According to mBEEF, Ni$_{6}$Au$_{3}$Zn$_{2}$Cu (No. 12) (remark: doubtful: it includes the strain energy of another functional's geometry) has an energy of mixing ΔE$_{mix}$ (reference states: Ni$_{2}$AuZn and Ni$_{2}$AuCu, both in space group P4/mmm) of 1.177 meV/atom.